Calculated properties

compound & symmetry & system & theory & remark & result \\
\hline
AgPdSrBa & F-43m & neutral Ba vacancy defect (Vac$_{Ba}$), 32-atom cell, μ$_i$ = μ$_i$(pure element) & LDA & doubtful: it includes the strain energy of another functional's geometry & defect formation energy 2.4 eV \\
Sn$_2$Au$_4$La$_3$(010) slab & C2/m & 9.4-Å-thick slab & PBEsol & - & calculated band gap 0.0 eV \\
Cd$_5$Mg$_2$S$_5$Se$_2$ & Cm & neutral Cd vacancy defect (Vac$_{Cd}$) (site 5 of 5), supercell of 28 atoms & r2SCAN & - & mean outward shift of the defect site's first shell of neighbours -0.134 Å; largest shift of a host atom 0.291 Å \\
BaPtZn & P63/mmc & Sr substituting for Ba, 1 in 8 & vdW-DF3-opt1 & - & substitution energy -0.1 eV \\
Sn$_4$CoFe & I422 & - & HSE06 & doubtful: it includes the strain energy of another functional's geometry & energy of formation 0.1 eV per atom \\
Al$_2$Ga$_3$InP$_6$ & Pmm2 & neutral antisite Ga on the P sublattice (Ga$_{P}$) (site 1 of 6), supercell of 24 atoms & r2SCAN & - & mean outward shift of the defect site's first shell of neighbours 0.085 Å; largest shift of a host atom 0.159 Å \\
Ni$_3$CaSb$_2$(100) slab & C2/m & 14.2-Å-thick slab & PBEsol & - & density of states within about 0.2 eV of the Fermi level 0.687 states/eV per atom \\
Cd2Hg2Zn4SeS7 & Pm & - & PBEsol & - & mean electron mass 0.09 electron masses \\
BiSnZnSb & Cc & - & PET-OMAD-S (machine-learned potential) & - & elastic Debye temperature 168.2 K \\
Ti5Co3 & P4/mmm & Mg substituting for Ti (site 1 of 3), 1 in 20 & PBEsol+DMFT & - & largest lasting moment of a d shell in the paramagnet 0.303 μB; largest instantaneous moment of a d shell 1.655 μB \\
Sr$_2$OBr$_2$ & Ibam & substitutional N impurity at the O site (N$_{O}$), substitution level 1/6 & r2SCAN+D3(BJ) & - & net spin moment of the cell 1 μB; largest spin moment on one atom 0.796 μB \\
TiHf$_3$K$_4$S$_8$ & R-3m & - & PET-MAD-S 1.6 (machine-learned potential) & - & elastic Debye temperature 316.5 K \\
PdBaO$_3$(010) slab & C2/m & 11.3-Å-thick slab & HSE06 & - & calculated smallest direct gap 2.943 eV \\
SnLi$_2$I$_4$ & P-1 & substitutional Bi impurity at the Sn site (Bi$_{Sn}$), substitution level 1/5 & PBEsol & - & net spin moment of the cell 1 μB; largest spin moment on one atom 0.475 μB \\
FeZr$_5$Sb$_3$ & P6$_3$/mcm & substitutional Sn impurity at the Sb site (Sn$_{Sb}$), substitution level 1/12 & PBEsol & - & substitution energy 0.3 eV \\
D022 InPd$_3$ & - & substitutional Sb impurity at the Pd site (Sb$_{Pd}$) (site 2 of 2), 16.7% Sb-doped & r2SCAN & - & density of states within about 0.4 eV of the Fermi level 0.370 states/eV per atom \\
Ru$_6$TaHf$_5$(001) slab & Immm & 20.3-Å-thick slab & r2SCAN & - & surface energy 2.2 J/m² \\
Sc$_5$Si$_2$Sb & Fmmm & neutral Sb vacancy defect (Vac$_{Sb}$), supercell of 32 atoms & r2SCAN+SOC & - & density of states within about 0.4 eV of the Fermi level 1.155 states/eV per atom \\
Ga$_4$NiCo$_3$Ir$_4$Fe$_2$Hf$_2$ & Fmm2 & - & MACE-MPA-0 (machine-learned potential) & - & transverse speed of sound in a polycrystal 2.179 km/s; elastic Debye temperature 303.0 K \\
RbLaSe2 & R-3m & (11-20) surface, 8.8 Å film & PET-OMat-S+D3(BJ) (machine-learned potential) & - & surface energy 0.7 J/m² \\
PdZn$_3$Au$_{10}$W$_2$ & Amm2 & - & TM & - & density of states within about 0.4 eV of the Fermi level 0.489 states/eV per atom \\
In$_8$AuPd$_6$(0001) slab & R-3 & 11.0-Å-thick slab & r2SCAN+SOC & doubtful & density of states within about 0.2 eV of the Fermi level 0.351 states/eV per atom \\
BiTb$_2$O$_2$ & I4/mmm & - & r2SCAN & - & net moment 2.4 μB per atom \\
Ca$_3$SbBr$_3$ & Pm-3m & neutral antisite Sb on the Br sublattice (Sb$_{Br}$), 28-atom cell, μ$_i$ = μ$_i$(pure element) & r2SCAN & - & defect formation energy 4.4 eV \\